DFT results

Formula; Symmetry; System; Method; Remark; Result
hexagonal Ge₃N₄ (germanium nitride); P6₃/m, no. 176; β-Si₃N₄-type phase, (011̄0)[0001] slip system, shear with all other strains free to relax; r²SCAN; -; "strain normal to the shear plane at 21% shear strain -0.8 %; strain normal to the shear plane at 22.8% shear strain -1.1 %"
α-cristobalite SiO2(101) with 4.9 single silanols per nm²; -; "band of the antisymmetric Si-O stretch of O bonded to C and Si (mixed with the O-C stretch of CH3 bonded to O; one mode per cell) at the reacting site after the step O-H* + SiPh(OMe)3 → O-SiPh(OMe)2* + MeOH, 1.6 nm² cell"; r2SCAN+rVV10; "such values missed their lab check in r2SCAN+rVV10; the product may have lower forms"; harmonic vibrational wavenumber ν̃ 807 cm^-1
bare Mo(110); -; "band of the symmetric Mo-C stretch of CH2 bonded to C and three Mo (mixed with the skeletal bend at CH2 bonded to C and three Mo; skeletal bend at Mo bonded to C and 10 Mo; one mode per cell) at the reacting site before the step Et* → CH2=CH2* + H* (earlier: Et is adsorbed alone), 1.1 nm² cell"; r2SCAN+rVV10; -; "average length of the stretching bonds 2.282 Å; interatomic force constant along the bond axis, from the Cartesian Hessian 4.9 eV/Å²; assigned motion's contribution to the vibrational band 63 %"
4H-silicon carbide; -; C-Mg pair (Cᵢ–Mg_Si), most stable configuration of each charge state; HSE; not checked against measurements; "defect relaxation volume in charge state -1 at EF = E_VBM 17.6 Å3; relaxation volume in charge state -1 with the Fermi level at the conduction band minimum 17.3 Å3; formation energy shift per percent of tensile biaxial (001) strain, q = -1, at EF = EV -490 meV/%; dE_f/dε for uniaxial stress ∥ [100] (ε > 0 in tension, q = -1, EF = E_VBM, min. over orientations) -336 meV/%; maximum strain derivative of the defect formation energy over orientations, uniaxial tension along [100], charge state -1, Fermi level at the VBM -123 meV/%"
second transition state in the aqueous cleavage of the Ge-F bond of Ge(OH)3-F by HF2⁻; -; "3 further explicit waters, etchant at 1 mol/L, associative path; at this point: Ge-F breaks and H transfer"; ωB97M-V/SMD//B3LYP-D4; -; "Wiberg index of the scissile Ge–F bond to the leaving group 0.13; IAO charge on the central Ge atom 1.80 e; IAO partial charge of the leaving fluorine atom -0.60 e"
amorphous indium-zinc oxide (1:5 In:Zn); -; "Zn atom (bonded to 4 O; 3.52 Å from the defect) at an O vacancy (charge 0; the missing O was bonded to 1 In and 3 Zn; nearest metals In at 2.1 Å, Zn at 2.2 Å, Zn at 2.5 Å, Zn at 2.7 Å and Zn at 3.1 Å)"; r²SCAN; "not checked against measurements; a learned potential made the glass; it may ionize in a larger cell; with the core hole its sign may differ"; "initial-state Zn 1s binding energy relative to the average for zinc in the defect-free film 0.22 eV; Zn 1s binding energy shift without final-state effects, relative to the same atom in the absence of the defect 0.03 eV"
amorphous Ga-Zn oxide (Ga:Zn = 5:1); -; "O atom (neighbours Ga at 1.79 Å (which has 3 O), Ga at 2.02 Å (5 O), Ga at 2.16 Å (5 O); 3.0 Å from the defect) at an O vacancy (charge +1; the missing O was bonded to 3 Ga; nearest metals Ga at 1.5 Å, Ga at 1.7 Å, Ga at 3.0 Å, Ga at 3.2 Å and Ga at 3.6 Å)"; LAK on r2SCAN geometries; "a learned potential made the glass; this form is never the stable one in HSE06"; "local s spin magnetization inside the PAW sphere 0.004 electrons; p spin population ρp inside the atom's PAW sphere 0.078 electrons"
the reaction CH3C(CH)(CH3)NH2* + O* → CH3C(C)(CH3)NH2* + OH* on W(110); -; -; optB88-vdW//rev-vdW-DF2; not checked against measurements; surface reaction energy ΔE, each adsorbate in its own cell 0.58 eV
hydroxylated wurtzite ZnO(101̄0) (OH_t 3.0 nm⁻², OH_br 3.0 nm⁻², H₂O 3.0 nm⁻²); -; "O atom (in C2H3O2; bonded to C; accepting 2 H bonds from O) of reacted acetic acid (split into C2H3O2 (on Zn) and H (on O)), coverage 0.75 × 10¹⁴ cm⁻²"; HSE06 ΔSCF on r2SCAN+rVV10 geometries; "not checked against measurements; other products may be lower"; O 1s XPS chemical shift referenced to the O atom bonded to C in the free AcOH molecule -1.74 eV
wurtzite gallium nitride; P6₃mc, no. 186; Mn-Li pair (Mn_Ga–Li_Ga), charge -2, spin 2, about Cs symmetry, nucleus: Ga with 4 N at 1.89 to 1.96 Å, 3.15 Å from the atom with the most spin, mean of 2 alike; DD-PBE0 on HSE06 geometries; -; "nuclear quadrupole coupling constant (NQCC) of gallium-69 -15.5 MHz; integrated spin magnetization in the atom's Voronoi volume 0.016 electrons"
sapphire (alumina); -; vacancy-Mg pair (V_O–Mg_Al), total magnetization (μB): 0 for q = +1, 1 for q = 0; r²SCAN; such values missed their lab check; "FWHM at 0 K of the luminescence from electron capture by a centre of charge +1 0.76 eV; 0 K emission peak width (FWHM) for capture of a VBM hole by the 0 charge state 0.75 eV"
hydroxylated (0001) slab of hexagonal La₂O₃ (OH coverage: 10.0 nm⁻²); -; "C atom (in C4H10AlO; bonded to 3 H and Al) of the adsorbed product of the step O-H* + AlMe2(OiPr) → O-AlMe(OiPr)* + CH4, coverage 0.83 × 10¹⁴ cm⁻²"; PBEsol ΔSCF on r2SCAN+rVV10 geometries; "not checked against measurements; one of several forms of this termination; the surface is metastable, as it has a lower form; the product may have lower forms; a little less sure, as it converged slowly"; ΔEB(C 1s) relative to gaseous Me2AlOiPr (reference C bound to 3 H and Al) -1.96 eV
additional S atom in a-Ta₃₆Si₁₄N₅₀; -; in one cell, at the most stable site, with nearby atoms Si 2.13, Ta 2.48, Ta 2.64, Ta 2.67 Å away; r²SCAN; "a most stable site has a host atom moved to another place, and a lower one may have been missed; a learned potential made the glass"; "vibration frequency of the softest of the three sulfur modes in a static host 229 cm^-1; ν2 of S (fixed host, ν1 ≤ ν2 ≤ ν3) 351 cm^-1; vibrational frequency ν_max of S (highest of 3 modes, fixed host) 390 cm^-1"
c-boron nitride; -; Ti at the B position (Ti_B), most stable configuration of each charge state; DD-r2SCAN; not checked against measurements; "(+/0) donor level above the valence band 3.60 eV; pressure derivative of the (+1/0) level position above the valence-band maximum 5 meV/GPa; shift per unit pressure of the (+1/0) trap depth measured from the conduction band edge, EC − ET -2 meV/GPa"
monoclinic zirconia; P2₁/c, no. 14; Ti-Hf pair (Ti_Zr–Hf_Zr), charge -1, spin 1/2, about C1 symmetry, nucleus: Ti with 7 O at 2.03 to 2.34 Å, part of the defect and with the most spin; PBEsol on HSE06 geometries; not checked against measurements; nuclear quadrupole coupling constant CQ of ⁴⁷Ti 53.4 MHz
cubic Ni₃Si (trinickel silicide); Pm3̄m, no. 221; vacancy-mediated migration of Cr, on the Ni sublattice, in a pair with one Ni vacancy; optB86b-vdW on r2SCAN geometries; "not checked against measurements; an upper bound; activation energies built on it missed their lab check"; "Em (3D) 0.92 eV; highest transition-state energy among the impurity hops, referenced to the ground-state impurity–vacancy complex 0.73 eV"
Si(001)/SiO₂/HfO₂ stack; -; "O vacancy (charge +2; 4.5 Å into the amorphous HfO2 from the SiO2/HfO2 interface nearest the channel's upper face; nearest its centre are O at 1.8 Å, O at 2.0 Å and O at 2.1 Å) in a stack"; PBEsol on HSE06 geometries; "atoms' shifts narrowly missed their lab check; one small model of the interface; includes a wider rearrangement of the stack"; "initial-state O 1s XPS shift produced by the defect at a single atomic site 1.8 Å from its center 0.02 eV; initial-state O 1s XPS shift produced by the defect at a single atomic site 2.0 Å from its center -0.54 eV; initial-state O 1s XPS shift produced by the defect at a single atomic site 2.1 Å from its center -0.09 eV; initial-state Hf 4f XPS shift produced by the defect at a single atomic site 2.2 Å from its center -0.15 eV; initial-state Hf 4f XPS shift produced by the defect at a single atomic site 2.3 Å from its center -0.42 eV; initial-state Hf 4f XPS shift produced by the defect at a single atomic site 2.5 Å from its center -0.26 eV"
β-Si₃N₄(0001) surface terminated with 6.0 NH₂ and 6.0 NH per nm²; -; band of the rock of NH2 bonded to Hf (one mode per cell) at the reacting site after the step N-HfCl2(NH2)* + NH3 → N-HfCl(NH2)2* + HCl (earlier: HfCl4 binds at N-H and loses Cl as HCl, then NH3 replaces the grafted group's Cl with NH2, releasing HCl), computational cell 1.5 nm² in area; r2SCAN+rVV10; "not checked against measurements; the product may have lower forms; less sure, as it couples to atoms that were held"; per-cell infrared absorption intensity for light polarized normal to the surface 2.0 km/mol
gas-phase abstraction Sc(Me-amd)Cp2 + OH → Sc(CH3NC(CH2)NCH3)Cp2 + H2O; -; Me-amd: N,N'-dimethylacetamidinate; transition-state theory with Eckart tunneling on ωB97M-V//ωB97X-D3(BJ); not checked against measurements; "log10 rate constant (cm3 molecule-1 s-1, 100 °C, high-P limit) -14.1; log10 rate constant (cm3 molecule-1 s-1, 200 °C, high-P limit) -14.1; log10 rate constant (cm3 molecule-1 s-1, 300 °C, high-P limit) -13.9; log10 rate constant (cm3 molecule-1 s-1, 400 °C, high-P limit) -13.8"
2×1-reconstructed Ge(100) with each dimer atom terminated by one H; -; reaction Ge-H* + SiH2Cl2 → Ge-Cl* + SiH3Cl (ligand's swap with surface hydrogen), slab model with a 1.28 nm² lateral cell; transition-state theory on HSE06-D3(BJ)//r2SCAN+rVV10; not checked against measurements; "log₁₀ of the rate of crossing the barrier from the gas, per free site, in s⁻¹, at p = 1 Torr and T = 100 °C -11.3; log₁₀ of the rate of crossing the barrier from the gas, per free site, in s⁻¹, at p = 1 Torr and T = 200 °C -8.6; log₁₀ of the rate of crossing the barrier from the gas, per free site, in s⁻¹, at p = 1 Torr and T = 300 °C -6.7; log₁₀ of the rate of crossing the barrier from the gas, per free site, in s⁻¹, at p = 1 Torr and T = 400 °C -5.4; log₁₀ of the first-order rate constant for reaction from the adsorbed state, in s⁻¹, at 100 °C -5.5; log₁₀ of the first-order rate constant for reaction from the adsorbed state, in s⁻¹, at 200 °C -1.7"
a-In–Ga–Zn–O with cation ratio In:Ga:Zn = 1:1:2; -; "In atom (neighbours O at 2.02, 2.11, 2.20, 2.26 and 2.28 Å; nearest metal Zn at 2.96 Å; 2.24 Å from the defect) at an O vacancy with one H 2.1 Å away (charge 0; as H on metal; the missing O was bonded to 1 In, 1 Ga and 2 Zn; the metals nearest to the vacant site are Zn at 1.6 Å, Zn at 1.9 Å, In at 2.2 Å, Ga at 3.0 Å and Ga at 3.5 Å)"; HSE06 on r2SCAN geometries; "not checked against measurements; a learned potential made the glass; it may ionize in a larger cell; this method's Ga and In couplings were 30 to 70% too small in two measured radicals; the isotropic part lacks core polarization; this form is never the stable one in HSE06"; "¹¹⁵In isotropic hyperfine coupling constant 210 MHz; smallest-magnitude principal value of the ¹¹⁵In hyperfine tensor 190 MHz; principal ¹¹⁵In hyperfine coupling constant of intermediate magnitude 194 MHz; ¹¹⁵In A-tensor principal value (largest by absolute value) 245 MHz"
rhombohedral perovskite lanthanum aluminate; -; Co at the Al position (Co_Al), total magnetization (μB): 3 for q = -1, 2 for q = -2; HISS; such values missed their lab check; "E_abs for electron photoemission to the conduction band from q = -2 (vertical) 1.31 eV; vertical emission energy for radiative hole capture at charge state -2 4.85 eV"
surface-bound cyclo-C(CH₃)(Si)CHCHCHCH on Si-terminated, (210)-oriented HfSi (unit cell with b < c < a); -; -; rev-vdW-DF2; some starts fell apart, so it may be short-lived; "d_min(Si_ads-Si_surf) 2.44 Å; nearest surface Hf distance from adsorbate Si 2.63 Å; nearest surface Hf distance from adsorbate C 2.63 Å; longest C–C bond in the adsorbed species 1.52 Å; carbon–silicon bond length in the adsorbate 2.02 Å"
unsaturated bond on a Si atom bonded to three C atoms, close to the interface of Al₂O₃ on 4H-SiC(0001); -; 0.9 Å into the 4H-SiC from interface 1, the Si face, (0001), of 4H-SiC against Al2O3, total charge 0, reaction: Si-H + H′2 → Si-H′ + HH′; HSE; "one path at one site in one model; this method missed its lab check"; "initial-state energy relative to the isolated neutral passivated site and gas-phase H₂ 1.20 eV; ETS − [E(neutral passivated site) + E(H₂, gas)] 3.07 eV; energy of the reaction end point, taking the isolated charge-neutral passivated site plus H₂(g) as zero 1.20 eV"
nitrogen substituting for oxygen near the interface of amorphous Al₂O₃ on amorphous InGaZn₄O₇; -; 2.3 Å from interface 1 in a-Al₂O₃, coordinated by 4 Al; HISS; "one site in one model; the same calculation in HSE06 missed its lab check"; (0/-1) charge transition level above the a-InGaZn₄O₇ VBM 2.32 eV
elementary step cyclo-CH(O)CHCHCHCH* → (Cp)* + O* over Rh(100); -; -; r2SCAN+rVV10//rev-vdW-DF2; not checked against measurements; surface reaction energy ΔE, each adsorbate in its own cell -0.86 eV
amorphous In-Ga-Zn oxide (In:Ga:Zn = 3:1:2); -; "Zn atom (bonded to 5 O; 3.77 Å from the defect) at interstitial H (charge +1; as a hydroxyl; nearest metals Zn at 2.5 Å, In at 2.5 Å, In at 2.8 Å, In at 2.9 Å and Ga at 2.9 Å)"; LAK on r2SCAN geometries; "such values missed their lab check; a learned potential made the glass"; zinc-67 quadrupolar coupling C_Q 28.0 MHz
a-In–Ga–Zn–O with cation ratio In:Ga:Zn = 1:3:6; -; "O atom (bonded to 1 In and 2 Zn; to 1 In and 3 Zn without the defect; 1.85 Å from the defect) at an O vacancy (charge +2; the missing O was bonded to 2 Ga and 1 Zn; nearest metals Ga at 1.8 Å, Zn at 1.9 Å, Ga at 2.7 Å, In at 3.1 Å and Zn at 3.1 Å)"; HSE06 on r2SCAN geometries; "such values missed their lab check; a learned potential made the glass"; ¹⁷O QCC (C_Q) 4.62 MHz
the reaction SiF4* → SiF3* + F* on Si-terminated tetragonal WSi2(112) precovered with 9.6 F per nm²; -; 1.24 nm² cell; harmonic transition-state theory on r2SCAN+rVV10//rev-vdW-DF2; "the same calculation in rev-vdW-DF2 missed its lab check on clean surfaces' barriers; the surface itself rearranges; may include a further rebuilding of the surface"; "log10 kf(200 °C) in s⁻¹ -13.3; log10 kf(300 °C) in s⁻¹ -9.0; log10 kf(400 °C) in s⁻¹ -6.0; log10 of the reactive sticking coefficient at 300 °C, neglecting site blocking by the layer -20.9"
cubic MgSe₈Zn₇; F4̄3m, no. 216; Te at the Se position (Te_Se), ordered alloy, 16e site, 4 Zn neighbours at a mean 2.47 Å; HSE; -; only stable charge state 0.00 e
the reaction cyclo[CCCHCH(O)CH]* → CHCCCHCHO* on Ir(100); -; -; rev-vdW-DF2; not checked against measurements; surface reaction energy ΔE, each adsorbate in its own cell -0.38 eV
non-crystalline SiC hydrogenated to 42 at.% H (cell formula Si₄₀C₄₄H₆₀); -; reaction Si-H + H2S → Si-SH + H2 of one molecule with one Si-H bond, attack at Si bearing 2 H and 2 C, leaving H attached to 1 Si, one 1.49 Å bond chosen as representative; PBE0-D3(BJ) on r2SCAN+rVV10 geometries; the glass is a bond-switching model; "calculated E_LUMO − E_HOMO at Γ for the starting cell without the molecule 4.32 eV; calculated Γ-point band gap of the supercell in the pre-reaction complex 4.27 eV; calculated gamma-point energy gap of the simulation cell at the TS geometry 4.22 eV; calculated HOMO–LUMO gap of the product cell at Γ 4.27 eV"